## tetragonal Nb3P (#86)
DFT (r2SCAN) results
volumetric mass density: 7.82 g cm⁻³
E_compound − E_competing phases: -30 meV/atom
cohesive energy E_c: 6.40 eV atom⁻¹
electronic DOS g(E_F): 0.63 per eV per atom
measured: density 7.875 g/cm³ (X-ray)

## VFe6Ge (P4/mmm), elements: metals
DFT (r2SCAN) results
ΔE for the lowest-energy site swap of two unlike atoms: 0.65 eV

## Ca4CrN4 (Pnma)
DFT (r2SCAN) results
shear modulus μ: 39 GPa
tensile modulus: 99 GPa

## orthorhombic VBa2Se4 (#62)
DFT (r2SCAN) results
volumetric mass density: 5.00 g cm⁻³
E_compound − E_competing phases: 12 meV/atom
cohesive energy E_c: 4.43 eV atom⁻¹
electronic DOS g(E_F): 0.23 per eV per atom

## monoclinic CdNa2Ge2Se6 (#9)
DFT (r2SCAN) results
volumetric mass density: 4.20 g cm⁻³
E_compound − E_competing phases: 3 meV/atom
cohesive energy E_c: 3.10 eV atom⁻¹

## Ge2As2Se5 (P-3m1), interstitial P
the study of a defect (r2SCAN+rVV10, against HSE06's band edges) results
energy of formation of the defect with the Fermi energy at the gap centre, in the growth limit that favours it: 0.90 eV
energy to form the interstitial from its elemental reservoir at a mid-gap Fermi level: 0.90 eV

## (310)-oriented monoclinic Bi11SbF36 surface (#5)
DFT (r2SCAN) results
surface energy: 0.5 J/m^2

## triclinic Pa3RhSr8F44 (#1)
DFT (r2SCAN) results
formation energy: -3.3 eV atom⁻¹

## Ag8Se (I4/mmm), (301) surface
DFT (r2SCAN) results
remark: on (301), next to Ag and Se
r²SCAN barrier height E_b for dissociative chemisorption of gaseous H2: 0.865 eV
TS energy for H2 bond scission calculated with the r2SCAN meta-GGA: 0.87 eV
E_FS(H2 dissociation, adjacent fragments, r²SCAN): 0.47 eV

## (130)-oriented orthorhombic Zr3Hf6N surface (#36)
DFT (r2SCAN) results
E_vac − E_F: 3.1 eV

## Ti3Al3C5 (P63/mmc), (0001) surface
DFT (r2SCAN) results
surface energy: 1.6 J/m^2

## triclinic Cr7Ba8SbF40 (#1)
r2SCANh results
calculated electronic band gap: 4.6 eV

## monoclinic CoPuSi2 (#11)
DFT (r2SCAN) results
bulk modulus K: 130 GPa

## (110)-oriented tetragonal AlMnFe2 surface (#139)
DFT (r2SCAN) results
E_vac − E_F: 4.3 eV

## triclinic Bi8Al7CrB16O48 (#1)
DFT (r2SCAN) results
calculated electronic band gap: 1.9 eV

## orthorhombic NpNa2O4 (#61)
r2SCAN+U results
formation energy: -2.6 eV atom⁻¹
measured: NpNa2O4 (α, Pbam): formation enthalpy -1763.8 kJ/mol, or -2.6115 eV/atom (298.15 K)

## orthorhombic AlCd2AgSe4 (#31)
the study of doping limits (r2SCAN, against HSE06's band edges) results
n-type doping limit (E_CBM − E_F): 0.25 eV
p-type pinning energy relative to the VBM: 0.60 eV
lower of the n-type and p-type doping limits: 0.25 eV

## V3Ga2C (P4132), interstitial F
DFT (r2SCAN) results
binding energy (BE) of one additional F atom: -0.16 eV
effective volume of one added fluorine atom: 12.1 Å³
Δμ_tot of the cell upon incorporation of a single F atom: 0.00 Bohr magnetons

## trigonal Ga2Co3Ta (#164)
DFT (PBEsol) results
volumetric mass density: 11.16 g cm⁻³
E_compound − E_competing phases: 18 meV/atom
electronic DOS g(E_F): 0.26 per eV per atom

## Mg2Ge2As3P (C2)
hybrid DFT (HSE06) results
magnetic moment: 0.0 Bohr magnetons per atom

## (31-1)-oriented monoclinic HfSi2O6 surface (#15)
DFT (r2SCAN) results
surface energy: 1.3 J/m^2

## (10-11)-oriented trigonal Sn3Te2Se surface (#164)
r2SCAN+rVV10 results
surface energy: 0.4 J/m^2

## monoclinic Ga2CaO4 (#14), Ga-site vanadium
the study of a defect (r2SCAN, against HSE06's band edges) results
energy of formation of the defect with the Fermi energy at the gap centre, in the growth limit that favours it: -0.37 eV

## monoclinic HfTl2O3 (#11)
DFT (r2SCAN) results
magnetic moment: 0.0 Bohr magnetons per atom

## rhombohedral Ni2CoTi3P6O24 (#146), neutral O monovacancy, oxygen chemical potential at its upper limit
r2SCAN+U results
energy of formation: 4.1 eV

## (001)-oriented orthorhombic WNbTa surface (#42)
DFT (r2SCAN) results
remark: on the Ta side of (001), with the saddle 0.49 eV below the gas
r²SCAN barrier height E_b for dissociative chemisorption of gaseous H2O: 0.00 eV

## tetragonal Sn4Cu9Nd (#140)
DFT (r2SCAN) results
formation energy: -0.2 eV atom⁻¹

## tetragonal W8SrBa7O32 (#82)
B3LYP results
magnetic moment: 0.0 Bohr magnetons per atom

## (001)-oriented monoclinic SnSe3 surface (#11)
r2SCAN+rVV10 results
surface energy: 0.2 J/m^2

## (331)-oriented luzonite-type In0.75Ga0.25As surface (#215)
r2SCAN+rVV10 results
remark: may be polar
surface energy: 0.9 J/m^2

## monoclinic TiC2O6 (#14)
DFT (r2SCAN) results
lightest principal electron mass: 0.85 m_e
heaviest principal electron mass: 1.62 m_e
electron density-of-states effective mass: 1.00 m_e
CB to CB+1 separation ΔE at the CBM k-point: 0.75 eV
smallest splitting between the lowest and next conduction bands near the conduction band minimum: 0.66 eV
energy separation between the CBM and the opposite-spin conduction band edge: 0.00 eV

## alpha-GaLiO2 (#166)
DFT (r2SCAN) results
formation energy: -2.2 eV atom⁻¹